We ran r2SCAN ΔSCF on r2SCAN+rVV10 geometries on a surface N atom (bonded to 2 Si, and to W of the adsorbate; 0.2 Å below the adsorbate-free surface's top heavy atom) beside the adsorbed product of the step WF5* → WF4* + F* (earlier: WF6 dissociates at its bond to F) on bare β-Si3N4(0001) (coverage 0.67 per nm²) (remark: its lab check passed, but had no case like this; the surface is metastable, as it has a lower form; the product may have lower forms) and found that its initial-state part of the N 1s shift (relative to the substrate's own line) is 1.69 eV.

We ran DFT-r2SCAN on a Ga atom (bonded to 4 O; 3.65 Å from the defect) at an O vacancy holding one H (charge +1; as H on metal; the missing O was bonded to 2 Ga and 1 Zn; nearest metals Ga at 1.8 Å, Zn at 2.0 Å, Ga at 2.8 Å, Ga at 3.5 Å and Ga at 3.6 Å) in amorphous ternary oxide containing gallium and zinc in a mole ratio of 1 to 1 (remark: not checked against measurements; a learned potential made the glass; without the cell's charged background, about 0.2 eV higher per unit of positive charge; with the core hole its sign may differ) and found that its initial-state Ga 1s binding-energy shift (relative to its element's mean in the defect-free film) is -0.06 eV and its initial-state Ga 1s binding-energy shift (relative to the same atom without the defect) is 0.13 eV.

We ran rev-vdW-DF2 on AlFI₂ on Al-terminated D0₂₃-ZrAl₃(110) and found that its shortest bond from adsorbate Al to surface Al is 2.79 Å, its shortest bond from adsorbate Al to surface Zr is 2.80 Å, its shortest bond from adsorbate F to surface Al is 1.89 Å, its shortest bond from adsorbate I to surface Al is 2.85 Å, its Al-F bond length within the adsorbate is 1.85 Å and its longest Al-I bond length within the adsorbate is 2.71 Å.

When an extra Ni atom in amorphous Si2N2O (charge +1, Fermi level at mid-gap, mean over cells' lowest sites) is calculated with HSE06 on r2SCAN geometries (remark: not checked against measurements; a learned potential made the glass; the guest binds to a flaw of the glass in some cells), the solution energy (against a free Ni atom) is -2.17 eV.

When N vacancy close to the GaN(11̄00)/Si₃N₄ interface (5.2 Å from interface 2 in a-Si₃N₄, coordinated by 3 Si) is calculated with HISS (remark: one site in one model; a metastable level in HSE06; its rebonding leaves an atom further out short of a bond; the same calculation in HSE06 missed its lab check), the transition level above valence band of GaN (+3/+2) is 3.20 eV and the transition level above valence band of GaN (+2/+1) is 2.87 eV.

We ran DFT-HSE06 on Mg on In's site next to N on O's site in bixbyite In2O3 (Ia-3) (in its lowest form at each charge) (remark: the supercell may bias an open shell's anisotropy; not checked against measurements) and found that its change in formation energy at a hydrostatic volume change of -1.5% (charge +2, Fermi level at the valence band top) is 71 meV, its change in formation energy at a hydrostatic volume change of +1.5% (charge +2, Fermi level at the valence band top) is -79 meV, its change in formation energy at -2% biaxial strain in the (001) plane in the most favourable orientation (charge +2, Fermi level at the valence band top) is 27 meV, its change in formation energy at +2% biaxial strain in the (001) plane in the most favourable orientation (charge +2, Fermi level at the valence band top) is -130 meV, its change in formation energy at -1% strain under uniaxial stress along [110] in the most favourable orientation (charge +2, Fermi level at the valence band top) is -15 meV and its change in formation energy at +1% strain under uniaxial stress along [110] in the most favourable orientation (charge +2, Fermi level at the valence band top) is -29 meV.

When BH2Cl adsorbed on Rh(100) is calculated with r2SCAN+rVV10//rev-vdW-DF2 (remark: the same calculation in rev-vdW-DF2 missed its lab check; some starts fell apart, so it may be short-lived), the adsorption energy (negative if bound) is -2.54 eV and the formation energy (against BH3(g), HCl(g) and H2(g)) is -3.49 eV.

When Sr-site Re (Re_Sr) in cubic SrTiO₃ (Pm3̄m, no. 221) is calculated with DFT-HSE06, the distance from the Re atom to its nearest neighbour, O (charge +1) is 1.95 Å and the displacement of the Re atom from the lattice site (charge +1) is 1.11 Å.

When a C atom (in C4H10AlO; bonded to H, O and 2 C) of reacted AlMe2(OiPr) (split into C4H10AlO (on Al and N) and CH3 (on Al)) on AlN(101̄0) (clean surface) (0.59 nm⁻² coverage) is calculated with HSE06 ΔSCF on r2SCAN+rVV10 geometries (remark: not checked against measurements; other products may be lower), the core-level C 1s binding-energy shift (relative to C bonded to H, O and 2 C in gaseous AlMe2(OiPr)) is -0.22 eV.

We ran DFT-r2SCAN on the N vacancy at the perfect screw dislocation in BN (F-43m) (Burgers vector 1/2⟨110⟩, line along ⟨110⟩, lowest core structure found, one defect per 10.2 Å of line) (remark: not checked against measurements) and found that its transition level above the bulk valence band (+1/0, at the core) is 2.73 eV, its transition level above the bulk valence band (0/-1, at the core) is 2.90 eV, its transition level above the bulk valence band (+2/+1, in the bulk) is 0.11 eV and its transition level above the bulk valence band (+1/-3, in the bulk) is 3.85 eV.

We ran LAK on r2SCAN geometries on BP (F-43m) with Cd on 6.25% of the B sites (2.7×10²¹ cm⁻³) (periodic array of neutral dopants, at the undoped r2SCAN lattice, no spin-orbit coupling) (remark: not checked against measurements; its carriers are neither clearly free nor bound; the valence band edge is ill-defined) and found that its shift on doping of the lowest level into which the valence band edge splits is -1.074 eV, its spectral weight of the lowest level into which the valence band edge splits is 35 %, its shift on doping of the second-lowest level into which the valence band edge splits is 0.781 eV and its spectral weight of the second-lowest level into which the valence band edge splits is 57 %.

When the Sn-O pair (Sn_Ga–Oᵢ) in β-Ga₂O₃ (charge 0, spin 1/2, on the Ga site with 6 O at a mean 2.00 Å, about C1 symmetry, nucleus: Ga with 6 O at 1.86 to 2.20 Å, 3.37 Å from the atom with the most spin) is calculated with DFT-HSE06 (remark: this charge is never the stable one; the isotropic part lacks core polarization), the isotropic ⁶⁹Ga hyperfine coupling a is -27.5 MHz and the axial ⁶⁹Ga hyperfine coupling b (A∥ = a + 2b) is 0.65 MHz.

We ran rev-vdW-DF2//r2SCAN+rVV10 on the reaction Cd* + TMEDA(g) → Cd(TMEDA)* (TMEDA = tetramethylethylenediamine) at a top Cd atom (originally bonded to 7 F) on (111) surface of CdF₂ (surface unit cell of 1.50 nm²) (remark: not checked against measurements) and found that its reaction energy of the ligand's uptake is -1.27 eV.

When the aqueous binding of SO₄²⁻ to [Ca(H₂O)₉]²⁺ yielding [Ca(SO₄)(H₂O)₇] + 2 H₂O (ligand, in any protonation state: sulfate) is calculated with ωB97M-V/C-PCM//B3LYP-D4 with no outer waters (remark: the same calculation in ωB97M-V/SMD missed its lab check), the log10 of the binding constant at 25 °C is 13.2.

When the Al-N pair (Al_Ge–N_O) in rutile GeO₂ (P4₂/mnm, no. 136) (charge +1, spin 1/2, about C1 symmetry, nucleus: O with 2 Ge at 1.85 to 1.87 Å and 1 Al at 1.92 Å, 2.39 Å from the atom with the most spin) is calculated with PBEsol on HSE06 geometries (remark: this charge is never the stable one), the isotropic ¹⁷O hyperfine coupling a is -6.20 MHz, the axial ¹⁷O hyperfine coupling b (A∥ = a + 2b) is -16.9 MHz, the quadrupole coupling eQVzz/h of ¹⁷O is 5.57 MHz and the net spin on the atom (in its Voronoi cell) is 0.101 electrons.

When the reaction Ni(CH2CHCH2)(Cp)* → Ni(CH2CHCH)(Cp)* + H* on Ni/Si-terminated NiSi(111) precovered with 2.6 H per nm² (1.16 nm² surface supercell) is calculated with harmonic transition-state theory on r2SCAN+rVV10//rev-vdW-DF2 (remark: the same calculation in rev-vdW-DF2 missed its lab check on clean surfaces' barriers; the layer rearranges into a higher form than its reference, and a lower one may exist; the surface itself rearranges; may be too fast, as any rise to the separated fragments isn't counted), the log10 of the forward rate constant in s⁻¹ (200 °C) is 3.1, the log10 of the forward rate constant in s⁻¹ (300 °C) is 4.8 and the log10 of the forward rate constant in s⁻¹ (400 °C) is 6.0.

When the reaction Al(iPr-amd)(C2H5)* → Al(iPr-amd)* + C2H5* on Al-terminated Ni2Al3(10-11) (iPr-amd: N,N'-diisopropylacetamidinate) is calculated with RPBE//rev-vdW-DF2 (remark: this method puts whole depositions too far uphill), the reaction energy (each species adsorbed separately) is 0.24 eV.

When a gain peak (mostly the antisymmetric deformation of CH3 bonded to Si) in the infrared difference spectrum (after less before, reacting groups only, field normal to the surface, 20 cm-1 line width) of the step SiH3CH3(g) → SiH2CH3* + H* (at the two atoms of one dimer (bare Ge and bare Ge)) on clean Ge(001)-2×1 (2.6 nm² cell) is calculated with r2SCAN+rVV10 (remark: the product may have lower forms), the harmonic wavenumber is 1441 cm-1.

We ran r2SCAN+rVV10 on Cs adatom on freestanding 1H-MoS₂ (monolayer) with a triple S-column vacancy around one ring (remark: not checked against measurements) and found that its barrier to pass through the sheet from where it lands is 6.09 eV.

When the V_Co–Ar complex in CoAl (Pm3̄m, no. 221) is calculated with RPBE on rescaled r2SCAN geometries (remark: not checked against measurements; run without spin, though r2SCAN would give the crystal moments; the small cell strains the interstitial, raising its energy), the log10 of the vacancies per host atom needed to trap half of the Ar (100 °C) is -67.4, the log10 of the vacancies per host atom needed to trap half of the Ar (400 °C) is -37.3 and the log10 of the vacancies per host atom needed to trap half of the Ar (800 °C) is -23.4.

We ran DFT-r2SCAN on gallium interstitial in amorphous ZrO₂ (+1 charge state, Fermi level at the middle of the gap, averaged over supercells using the most stable site in each) (remark: not checked against measurements; a learned potential made the glass) and found that its solution energy (against bulk Ga) is 0.31 eV and its solution energy (against a free Ga atom) is -2.53 eV.

We ran RPBE on r2SCAN geometries on Ta migration by the interstitial mechanism in IrO2 (P42/mnm) (remark: not checked against measurements; a structure wasn't relaxed in its final electronic state) and found that its migration barrier (along [001]) is 0.68 eV, its migration barrier (in all three dimensions) is 0.92 eV and its solution energy at the highest saddle (against bulk Ta) is 1.00 eV.

When VAl3 (I4/mmm) (D022 structure, in tension along [001], other stresses relaxed) is calculated with DFT-r2SCAN (remark: run without spin, though a magnetic state lies lower at the highest stress; past the first instability in r2SCAN), the true tensile stress (at 32.5% tensile strain) is 31.3 GPa.

When one N2 molecule in GeSe₂ glass is calculated with rev-vdW-DF2 on r2SCAN+rVV10 geometries (remark: not checked against measurements; a learned potential made the glass; in some cells the top is approximate, as no saddle converged), the barrier to permeation (highest point of the easiest path through the glass, relative to the free gas, median over 5 cells) is 0.68 eV.